Simulation summary

PBEsol gives BiInCuCo in Pmn2_1, no. 31 a B0 of 104 GPa.

r2SCAN+rVV10 gives a V_O^0 center (next to 1 Mn, 1 Rh and 1 Te) in Rh2MnTeO8 in P2/m, no. 10 (24 atoms per supercell) a density of states N(E) averaged over approximately EF ± 0.4 eV of 0.301 states/eV per atom, a degree of spin polarisation around EF of 36.18 %, a total magnetic moment per cell of 6.213 μB and a largest on-site spin moment of 3.285 μB.

HSE06 predicts that a (0001) slab of Fe (film thickness ~8 Å) has a density of states N(E) averaged over approximately EF ± 0.2 eV of 0.400 states/eV per atom, a degree of spin polarisation around EF of -44.15 % and a largest on-site spin moment of 3.019 μB.

vdW-DF2 gives Co3Se4O10Cl2 in C2/m (remark: doubtful: the moment doesn't fit the electron count, so bands are partly filled on this k-mesh) a largest on-site spin moment of 2.458 μB.

HSE06 gives BaSr2V2O8 in R3m a ΔEf of -2.98 eV per atom.

HSE06 gives PdAg3 in P63/mmc a density of states N(E) averaged over approximately EF ± 0.4 eV of 0.228 states/eV per atom.

r2SCAN predicts that the (1 0 0) surface of GaIn2Te2Se in Imm2, no. 44 (8.4 Å thick film) has a density of states N(E) averaged over approximately EF ± 0.2 eV of 0.402 states/eV per atom.

PBEsol gives the (1 0 0) surface of ZnCo2V2 in P4/mbm, no. 127 (10.1 Å thick film) a mean nearest-neighbour distance of 2.409 Å, a slab thickness between the outermost nuclei of 8.867 Å and a shortest interatomic distance d_min of 2.335 Å.

HSE06 gives a sheet of 1T-CrTe2 in P-3m1 (2 layers) a calculated bandgap energy of 0.00 eV.

r2SCAN+rVV10 predicts that the (1 1 0) surface of PdScMg2 in F-43m, no. 216 (7.1 Å thick film) has a workfunction of 3.84 eV.

LAK gives the (100) surface of SnGe4Si in I-4m2 (4.1 Å film, hydrogen-capped) a conduction band minimum below the vacuum level of 2.94 eV.

PET-OMat-S+D3(BJ) (machine-learned potential) gives a V_Ga^0 center (site 1 of 2) in ordered In0.5Ga0.5N in Pc, no. 7 (32-atom host supercell, chemical potentials taken from the elemental phases) a defect formation enthalpy ΔHf of 7.36 eV.

r2SCAN gives Ga6Ni4La in P-6m2, no. 187 a B0 of 125 GPa.

PBEsol gives the (1 0 0) surface of La7Sr in Immm, no. 71 (5.5 Å thick film) (remark: doubtful) a density of states N(E) averaged over approximately EF ± 0.2 eV of 1.663 states/eV per atom.

rVV10 gives a Cl_S center (site 4 of 4) in ordered PtS0.8Se0.6Te0.6 in P1, no. 1 (site fraction 1/8) a density of states N(E) averaged over approximately EF ± 0.4 eV of 0.325 states/eV per atom.

PBEsol predicts that the (1 0 0) surface of Ag2GeSTe2 in Cmc2_1, no. 36 (6.5 Å thick film) has a γ_surf of 0.19 J m-2.

PBEsol gives Co2Lu2Y2Mg3 in P2/m, no. 10 a density of states N(E) averaged over approximately EF ± 0.4 eV of 0.880 states/eV per atom and a mixing energy relative to Mg3Y4Co2 and Mg3Lu4Co2 in the P2/m structure of 7.871 meV/atom.

SOGGA11 gives IrBa4O6 in R-3c, no. 167 a largest on-site spin moment of 0.545 μB.

vdW-DF-C09 predicts that the (110) surface of La2AuP2O in C2/m (11.9 Å film) has a conduction band minimum below the vacuum level of 2.33 eV.

PBEsol gives the (0 1 0) surface of TbH2O2Cl in P2_1/m, no. 11 (3.6 Å thick film) (remark: not the ground state; doubtful: the cells may differ in a second way, such as a distortion that only some of them made, so their differences needn't come from the stated change) a γ_surf of 0.32 J m-2.

HSE06 predicts that a Ti_Pd center in Pd2B in Pnnm, no. 58 (site fraction 1/16) has a density of states N(E) averaged over approximately EF ± 0.4 eV of 0.215 states/eV per atom.

r2SCAN gives InSnSb in F-43m (remark: doubtful) a density of states N(E) averaged over approximately EF ± 0.4 eV of 0.347 states/eV per atom.

HSE06 gives a V_Cu^0 center in Cu2BaSi in R-3m, no. 166 (32-atom host supercell, chemical potentials taken from the elemental phases) (remark: doubtful: it includes the strain energy of another functional's geometry) a defect formation enthalpy ΔHf of 0.66 eV.

r2SCAN predicts that Sc5RhAu4 in P4/mmm has a ΔEf of -0.90 eV per atom.